Calculated properties

Zn₄Rh₄Mg₃Li (space group #8) by DFT-LDA (remark: doubtful: it includes the strain energy of another functional's geometry) -> alloy formation enthalpy from the Amm2 parent compounds MgRhZn and LiRhZn 13.25 meV per atom